DFT results

r²SCAN+U and HSE06 gives VOF2 (space group P1) a highest polar longitudinal optical phonon frequency of 1010 cm⁻¹.
r²SCAN and HSE06 gives K4IrO4 (space group C2/m) a highest polar longitudinal optical phonon frequency of 689 cm⁻¹.
r2SCAN meta-GGA gives orthorhombic perovskite PrGaO3 a highest polar longitudinal optical phonon frequency of 653 cm⁻¹.
r2SCAN meta-GGA gives Sc6TeO12 (space group R-3) a highest polar longitudinal optical phonon frequency of 767 cm⁻¹.
PBEsol+U predicts that Sr3CaRhO6 (space group R-3c) has a highest polar longitudinal optical phonon frequency of 581 cm⁻¹.
r2SCAN meta-GGA gives AgZnRhF6 (space group P-31c) a highest polar longitudinal optical phonon frequency of 551 cm⁻¹.
r²SCAN and r²SCAN+rVV10 predicts that ReBr3 (space group R-3m) has a highest polar longitudinal optical phonon frequency of 279 cm⁻¹.
r2SCAN meta-GGA gives CaAlSiH (space group P3m1) a highest polar longitudinal optical phonon frequency of 1376 cm⁻¹.
PBEsol+U predicts that MgVO3 (space group Cmcm) has a highest polar longitudinal optical phonon frequency of 1062 cm⁻¹.
r2SCAN meta-GGA predicts that ordered Ba0.5Sr0.5Y2O4 (space group Pmc2_1) has a highest polar longitudinal optical phonon frequency of 632 cm⁻¹.
r2SCAN meta-GGA gives Na3BiMg2O6 (space group C2/m) a highest polar longitudinal optical phonon frequency of 617 cm⁻¹.
r2SCAN meta-GGA predicts that Nd3NS3 (space group Pnma) has a highest polar longitudinal optical phonon frequency of 576 cm⁻¹.